single W atom adsorbed at the B step edge (triangular microfacet) of Pd(111)
functional: DFT (PBEsol)
remark: the adatom is metastable, as it's lower once it enters or rearranges the surface; the program warned about an electronic state
shortest distance to an Pd atom at the bottom of the step: 2.38 Å
Bader charge at the foot of the step: 0.99 e
magnitude of the Hirshfeld-partitioned spin moment at the step foot: 0.00 Bohr magnetons